Computed values

hexagonal MgPtY in P-62m | DFT (r2SCAN) | enthalpy of formation: -1.0 eV/atom
rhombohedral SnHg<sub>3</sub>Ca<sub>2</sub> in R-3m, using the Ca<sub>2</sub>Hg<sub>3</sub>Ge cell parameters | DFT-PBE (remark: doubtful: the k-mesh, or the interpolation on it, may be too coarse) | mean density of states in a window of roughly ±0.2 eV centred on E<sub>F</sub>: 0.480 states/eV per atom
tetragonal VTa<sub>4</sub>C<sub>5</sub> in I4/mmm, under uniaxial strain of +1% in the [100] direction | PET-OMAD-S (machine-learned potential) | atomic volume: 11 Å³ per atom
tetragonal Ni<sub>3</sub>Co<sub>2</sub>Fe<sub>5</sub> in P4/mmm | EAM (force field) | elastic stiffness constant C<sub>44</sub>: 98.01 GPa
hexagonal VTaBe<sub>2</sub>C<sub>2</sub> in P-6m2 | MACE-MPA-0 (machine-learned potential) | minimum optical phonon frequency ω<sub>min</sub> at the Γ point (imaginary modes negative): 184.4 1/cm
tetragonal Zr<sub>3</sub>HfSe<sub>8</sub> in I-42m | DFT-PBE | atomic volume: 25 Å³ per atom
monoclinic Bi<sub>5</sub>SbAs<sub>6</sub> in Cm | rev-vdW-DF2 | mean density of states in a window of roughly ±0.4 eV centred on E<sub>F</sub>: 0.218 states/eV per atom
8H-carborundum, biaxially strained by +1.5% in the (0001) plane, cell otherwise fixed | GFN1-xTB (tight binding) | electron effective mass m*: 0.55 m₀; vs expt.: unstrained SiC (α, P63mc): electron mass 0.6 m_e (averaged effective mass)
PtSnSe<sub>4</sub>, ultrathin sheet | WC | EA: 4.7 eV
tetragonal Ni<sub>2</sub>CuO<sub>3</sub> in I4/mmm | DFT (LDA) | mean density of states in a window of roughly ±0.2 eV centred on E<sub>F</sub>: 0.862 states/eV per atom | largest on-site spin moment: 0.000 μB
hexagonal ReSrH<sub>9</sub> in P6<sub>3</sub>/mmc | DFT (r2SCAN) | hole effective mass (harmonic mean over directions): 0.665 m₀
monoclinic ZnCdMg<sub>2</sub>S<sub>4</sub> in Pm, biaxially strained by +2.25% in the (010) plane, cell otherwise fixed | DFT-PBEsol | electron effective mass m*: 0.18 m₀
rhombohedral MoNb in R-3m | MACE-MPA-0 (machine-learned potential) | atomic volume: 17 Å³ per atom
alpha-quartz beryllium difluoride, [11-20], [0001] shear strain component = +2.25% | DFT-PBEsol | electron effective mass m*: 0.67 m₀
tetragonal TiHfN<sub>2</sub> in P4/mmm, biaxially strained by +3% in the (001) plane, cell otherwise fixed | DFT-PBEsol (remark: without LO-TO splitting) | ω<sub>max</sub>(Γ): 561 1/cm
Pb2HfTiO6 in Pmm2 | DFT-PBE | atomic volume: 14 Å³ per atom
rhombohedral BiCuS<sub>2</sub> in R-3m | DFT (r2SCAN) | density ρ: 7.045 g/cm³ | average nearest-neighbor distance ⟨d<sub>NN</sub>⟩: 2.655 Å | a-axis length: 3.890 Å | c-axis lattice parameter: 18.17 Å | average nearest-neighbor distance at the 6-coordinate S site: 2.714 Å; vs expt.: BiCuS2 (emplectite, Pnma): density 6.38 g/cm³
LaFe5 in P6/mmm | DFT-PBEsol | atomic volume: 14 Å³ per atom
trigonal AlGa<sub>5</sub>P<sub>6</sub> in P3m1, under uniaxial strain of +0.5% in the [1-100] direction | HSE06@PBE | calculated energy gap: 2.1 eV
tetragonal Al<sub>4</sub>CoPt in I422 | EAM (force field) (remark: doubtful: it relaxed to a cell whose proportions differ from the given one's by over 8%) | elastic stiffness constant C<sub>11</sub>: 60.18 GPa | elastic stiffness constant C<sub>12</sub>: 60.07 GPa | elastic stiffness constant C<sub>13</sub>: 46.59 GPa | elastic stiffness constant C<sub>33</sub>: 132.0 GPa | elastic stiffness constant C<sub>44</sub>: 12.16 GPa
trigonal Al<sub>2</sub>InP<sub>3</sub> in P3m1, at 8 GPa | DFT-PBE | a-axis length: 3.876 Å | c-axis lattice parameter: 9.526 Å | density ρ: 3.506 g/cm³ | average nearest-neighbor distance ⟨d<sub>NN</sub>⟩: 2.340 Å | smallest first-neighbour distance of aluminum: 2.300 Å | longest Al–neighbour distance in the first coordination sphere: 2.349 Å
rhombohedral Co<sub>2</sub>CrTiSb<sub>2</sub> in R3m, under uniaxial strain of +1.5% in the [11-20] direction | SevenNet-0 (machine-learned potential) | atomic volume: 17 Å³ per atom
glaserite-type K3NaSe2O8 in P-3m1, +1.5% uniaxial strain along [1-100] | DFT-PBEsol | minimum optical phonon frequency ω<sub>min</sub> at the Γ point (imaginary modes negative): 14.07 1/cm | relative permittivity ε<sub>r</sub> (electronic contribution, averaged over directions): 2.548 | zero-frequency electronic refractive index (directional average): 1.596
cubic CuO<sub>2</sub> (copper dioxide) in Fd-3m, (001) biaxial strain, ε = -1% | DFT-PBEsol | magnetic moment per atom: 0.0 μB/atom